{"formula": "monoclinic In8TeSeS6", "sg": "Cm", "xc": "DFT-PBE", "average distance from Se to its 3 nearest neighbors [angstrom]": 2.681, "average distance from Te to its 3 nearest neighbors [angstrom]": 2.855}
{"formula": "triclinic As2Sb2Se2STe3", "sg": "P-1", "xc": "PBE+D3(BJ)", "average distance from Se to its 3 nearest neighbors [angstrom]": 2.733}
{"formula": "monoclinic P4Se5S", "sg": "Cm", "xc": "PBE+D3(BJ)", "average distance from Se to its 3 nearest neighbors [angstrom]": 2.495, "average distance from S to its 3 nearest neighbors [angstrom]": 2.376}
{"formula": "monoclinic GaAuGeTe2Se2", "sg": "C2", "xc": "DFT-PBE", "average distance from Se to its 3 nearest neighbors [angstrom]": 2.538, "average distance from Te to its 3 nearest neighbors [angstrom]": 2.677}
{"formula": "triclinic Zr4Se3S5", "sg": "P1", "xc": "DFT (r2SCAN)", "average distance from Se to its 3 nearest neighbors [angstrom]": 2.713}
{"formula": "triclinic SnHfSe2S2", "sg": "P1", "xc": "DFT-PBEsol", "average distance from Se to its 3 nearest neighbors [angstrom]": 2.695}
{"formula": "monoclinic In4TeSe2S", "sg": "Pm", "xc": "PBE+D3(BJ)", "average distance from Se to its 3 nearest neighbors [angstrom]": 2.667, "average distance from Te to its 3 nearest neighbors [angstrom]": 2.815}